Computed values

[r2SCAN meta-GGA] tetragonal Pd4Zn2GaSn in P4/mmm, No. 123: density of states N(E) averaged over approximately EF ± 0.2 eV = 0.366 states/eV per atom
[DFT (PBEsol)] cubic Pd2InAl in Fm-3m, No. 225: B0 = 155 GPa
[HSE06 hybrid DFT] trigonal BaIrGeO6 in P312, No. 149 (remark: not the ground state): elastic stiffness c44 = 35.82 GPa, largest single-site spin moment (m_max) = 1.361 μB, Poisson's ratio (Voigt–Reuss–Hill average) = 0.317, polycrystalline longitudinal elastic wave velocity vl = 5.114 km s⁻¹, shear sound speed (polycrystalline) = 2.646 km s⁻¹, elastic Debye temperature θD = 361.6 K
[MACE-MPA-0 (machine-learned potential)] monoclinic ScBiS2 in C2/c, No. 15, uniaxially strained by -2.4% along [010], zero transverse strain (remark: without LO-TO splitting): highest phonon wavenumber at q = 0 (without LO–TO splitting) = 339 1/cm
[r2SCAN meta-GGA] tetragonal Mn2Ru4Al3In3 in I4/mmm, No. 139, same cell size and shape as Mn2Fe4Al3In3: computed electronic band gap = 0.00 eV
[DFT (PBEsol)] cubic MnPd2Ga in Fm-3m, No. 225: volume per atom = 14.2 A^3/atom
[r2SCAN+SOC] monoclinic Lu3HfPd4 in Cm, No. 8: density of states N(E) averaged over approximately EF ± 0.4 eV = 0.545 states/eV per atom
[r2SCAN meta-GGA] orthorhombic Ba2Au4ZnGaIn2 in C222, No. 21, (001) plane strained biaxially by +2%, remaining dimensions unchanged (remark: without LO-TO splitting): highest phonon wavenumber at q = 0 (without LO–TO splitting) = 141 1/cm